LAK run on fcc elemental lead finished: rigidity modulus μ of the isotropic aggregate = 9.22 GPa, E (polycrystalline average) = 25.2 GPa, polycrystalline Poisson's ratio ν = 0.368, elastic tensor component C11 = 39.0 GPa, elastic tensor component C12 = 28.4 GPa, elastic tensor component C13 = 28.4 GPa; vs lab value: shear modulus 5.4 GPa (polycrystal, rolled), Young's modulus 16 GPa (fcc, 298 K), Poisson's ratio 0.44 (cast), C11 49.5 GPa (single crystal, 298 K, adiabatic), C12 42.31 GPa (fcc, single crystal, 296 K, adiabatic)